Computed values

CuIn2S3Cl in R-3m
functional: r2SCAN
energy above hull: 16 meV/atom
cohesive energy: 3.49 eV/atom
density: 4.64 g/cm³

Rb4ScPu3S8 in R-3m
functional: r²SCAN+rVV10
energy above hull: 7 meV/atom
cohesive energy: 4.67 eV/atom
density: 5.24 g/cm³
formation energy with spin-orbit coupling: -1.951 eV/atom